| Compound | Symmetry | Case | Method | Remark | Result |
|---|---|---|---|---|---|
| Co3RuPd2 | P4/mmm | (103) surface | DFT (r2SCAN) | on (103), O next to Co, H to Pd | r2SCAN activation energy for dissociation of adsorbed H2O 0.80 eV; ΔE‡_diss from H2O(g) (r²SCAN) 0.18 eV; r2SCAN transition-state energy for H2O dissociation 0.18 eV |
| NiIn2 | Fddd, no. 70 | - | DFT (r2SCAN) | - | volume per atom 18.3 Å³/atom |